## hydroxylated monoclinic ZrO2(-111), with 4.5 bridging OH per nm², surface Zr atom (bonded to 6 O, and to N of the adsorbate; 1.3 Å below the adsorbate-free surface's top heavy atom) beside intact adsorbed benzotriazole, coverage 0.75 per nm²
PBEsol ΔSCF on r2SCAN+rVV10 geometries results
remark: its lab check passed, but had no case like this; at best metastable, as a reacted form is lower; a bond of the surface opens; less sure for a transition metal in a compound
XPS chemical shift of Zr 3d5/2 from the substrate component: 0.21 eV